Simulation summary

Task: estimate the DFT-r2SCAN result for Gd3ScC in Pm-3m.
Answer: calculated band gap E_g 0.0 eV